First-principles data

We ran PET-OMAD-S+D3(BJ) (machine-learned potential) on tetragonal PbSnO$_2$ (P4/nmm) (+1.6% biaxial strain in the (001) plane, other dimensions held) and found that its lowest zone-center optical phonon frequency (negative if imaginary) is 38.87 1/cm.
We ran PBE+D3 on monoclinic magnesium metasilicate (MgSiO$_3$) (Cm) (remark: doubtful: it includes the strain energy of another functional's geometry) and found that its E$_f$ is -2.58 eV atom⁻¹. As measured, MgSiO3 (enstatite (orthorhombic), Pbca) has a formation enthalpy of -1546.8 kJ/mol (298.15 K).